Simulation summary

With r2SCAN+rVV10//rev-vdW-DF2, we obtain for CH3CH2I(ads) → CH2CH2I(ads) + H(ads) on Ru(0001) at a CO precoverage of 9.8 nm⁻² (lateral cell area: 1.02 nm²) (remark: not checked against measurements; an adsorbed state may be short-lived) a ΔE_rxn (species adsorbed separately) of 0.70 eV. Calculations on the reaction O-H* + VO(OiPr)3 → O-V(OH)(OiPr)3* (addition across a double bond) on alpha-cristobalite SiO2 (101) surface, single silanol coverage 4.9 /nm² (lateral cell area of 1.63 nm²) with RPBE//r2SCAN+rVV10 (remark: not checked against measurements) yield an energy barrier measured from the adsorbed state of 1.21 eV, a transition-state energy relative to the separated reactants of 1.32 eV, a backward reaction barrier of 0.28 eV and an overall barrier height, largest energy difference between any state and a later, higher one of 1.32 eV. With optB88-vdW//rev-vdW-DF2, we obtain for the reaction Cu(dmap)2* → Cu(CH3N(CH3)CH2C(CH3)O)(dmap)* + H* on Al/Cu-terminated η2-CuAl(001) (axes b < c < a) (dmap: 1-dimethylamino-2-propoxide) (remark: the same calculation in rev-vdW-DF2 missed its lab check; it probably has a faster way to split) an activation energy from the adsorbed reactant of 1.87 eV and an apparent activation energy relative to the gas-phase reactant of -3.43 eV. Calculations on Mg-substituted polar orthorhombic Hf0.5Zr0.5O2 with Mg on 3.12% of cation sites and 1.56% of the O sites vacant to compensate it (polar-phase (001) in-plane lattice, ε_∥ = +3%, this phase in its lowest-energy epitaxial orientation, single quasirandom Zr16Hf15MgO63 supercell) with DFT (r2SCAN) (remark: not checked against measurements) yield a shortest edge length of the pseudo-cubic unit cell of 4.974 Å, a pseudocubic lattice parameter b_pc, with a_pc ≤ b_pc ≤ c_pc of 5.201 Å and a long-axis lattice parameter of the pseudocubic cell of 5.416 Å.